DFT results

compound, space group, method, remark, result
Fe13Ir3, P4/mmm, DFT-r2SCAN, -, shear elastic modulus 93 GPa; tensile modulus 242 GPa
Pr₂Ti₃O₉, "C2, monoclinic", DFT-r2SCAN, 4f moments left out, total magnetic moment per atom 0.0 μB/atom